Simulation summary

- elpasolite K2NaCoF6: r2SCAN+rVV10 density 3.50 g/cm^3, cohesion energy 4.15 eV atom⁻¹